Simulation summary

layered hexagonal (held flat) GaN with B on 4.17% of the cation sites (clamped to the wurtzite phase's (0001) plane at +3% biaxial strain, one quasi-random Ga46B2N48 cell) was studied in r2SCAN+rVV10 (remark: not checked against measurements), where its energy above the wurtzite film equals 419.2 meV per formula unit.

Ga-substituted Al0.67Sc0.33N in the layered hexagonal phase, kept flat, with Ga at 16.7% cation-site occupancy (clamped to the wurtzite phase's (0001) plane at -1% biaxial strain, one quasi-random Al24Sc16Ga8N48 cell) was studied in LDA (remark: not checked against measurements), where its energy above the wurtzite film equals 295.3 meV per formula unit.

Within LDA, Sc-substituted GaN in the layered hexagonal phase, kept flat, with Sc at 50% cation-site occupancy (clamped to the wurtzite phase's (0001) plane at -3% biaxial strain, one quasi-random Ga24Sc24N48 cell) (remark: not checked against measurements) is found to have an energy above the wurtzite film of 336.0 meV per formula unit.

Within HSE06 on r2SCAN+rVV10 geometries, La-substituted Al0.75Sc0.25N in the layered hexagonal phase, kept flat, with La at 16.7% cation-site occupancy (clamped to the wurtzite phase's (0001) plane at +2% biaxial strain, one quasi-random Al28Sc12La8N48 cell) (remark: not checked against measurements) is found to have an energy above the wurtzite film of 222.8 meV per formula unit.

Within r²SCAN, In-substituted AlN in the layered hexagonal phase, kept flat, with In at 8.33% cation-site occupancy (clamped to the wurtzite phase's (0001) plane at +3% biaxial strain, one quasi-random Al44In4N48 cell) (remark: not checked against measurements) is found to have an energy above the wurtzite film of 266.7 meV per formula unit.

Sc-substituted GaN in the layered hexagonal phase, kept flat, with Sc at 33.3% cation-site occupancy (clamped to the wurtzite phase's (0001) plane at -2% biaxial strain, one quasi-random Ga32Sc16N48 cell) was studied in r²SCAN (remark: not checked against measurements), where its energy above the wurtzite film equals 444.2 meV per formula unit.